Simulation summary

Formula; Space group; Functional; Result
LaMg5Zn2; Immm, #71; DFT (r2SCAN); "plasma frequency 4.85 eV; rms Fermi velocity 7.20 ×10⁵ m/s; resistivity times mean free path 15.8 ×10⁻¹⁶ Ω m²; lowest plasma frequency 4.37 eV; highest plasma frequency 5.46 eV; resistivity times mean free path along best axis 12.0 ×10⁻¹⁶ Ω m²"
Ba2F9Ni2Rb; R3m, #160; r2SCAN+U; volume 14 Å³/atom